Calculated properties

| Crystal | Space group | Theory | Result |
|---|---|---|---|
| orthorhombic PtRhNiMn | Pmmm, orthorhombic | DFT-r2SCAN | Mn 3d projected DOS at the Fermi level (states/eV per Mn atom) 0.34; Ni 3d projected DOS at the Fermi level (states/eV per Ni atom) 0.87; Rh 4d projected DOS at the Fermi level (states/eV per Rh atom) 0.76; Pt 5d projected DOS at the Fermi level (states/eV per Pt atom) 0.36 |
| trigonal Au2CuY3 | P-3m1, trigonal | DFT-r2SCAN | perceptual lightness L* 67; CIELAB a* (+ red, − green) 14; b* coordinate in CIELAB colour space 7; C* value in CIELAB color space 15 |
| monoclinic AgAsOF4 | P21/c, monoclinic | DFT-r2SCAN | me*[010] 0.49 m0; electron effective mass at 11° from [101] 0.51 m0; me* (21° from [100]) 0.53 m0 |
| orthorhombic Ga2MgCa | Pnma, orthorhombic | DFT-r2SCAN | ΔEf -0.42 eV atom⁻¹ |